| Crystal | Symmetry | Case | Theory | Result |
|---|---|---|---|---|
| tetragonal Ga₃AgFe₂ | P4/mmm, no. 123 | FM spin arrangement | EV93 | near-Fermi-level density of states (DOS, window half-width ≈ 0.4 eV) 0.764 states/eV per atom; degree of spin polarisation around E_F -42.93 %; maximum atom-resolved spin moment 0.486 μB |
| rhombohedral GaZn₃Y₃La | R3̄m, no. 166 | R3̄m-type order, 25% pairs of dissimilar atoms | HSE06 | near-Fermi-level density of states (DOS, window half-width ≈ 0.4 eV) 0.657 states/eV per atom |
| trigonal Pb₄Ni | P3₁21, no. 152 | - | HSE06 | near-Fermi-level density of states (DOS, window half-width ≈ 0.4 eV) 0.431 states/eV per atom |
| orthorhombic MnSi₆ | Cmcm, no. 63 | same cell size and shape as MnAl₆ | TM | near-Fermi-level density of states (DOS, window half-width ≈ 0.4 eV) 0.547 states/eV per atom; degree of spin polarisation around E_F 3.00 %; maximum atom-resolved spin moment 1.949 μB |